a-InGaZnO4 obtained at a quenching rate of 270 K ps⁻¹, O atom (bonded to 1 In, 1 Ga and 2 Zn; 3.42 Å from the defect) at interstitial H (charge +1; as a hydroxyl; nearest metals Zn at 2.6 Å, Zn at 2.6 Å, Zn at 2.7 Å, In at 2.9 Å and Ga at 3.1 Å) by LAK on r²SCAN geometries (remark: such values missed their lab check; a learned potential made the glass) -> NQCC C_Q for ¹⁷O -3.22 MHz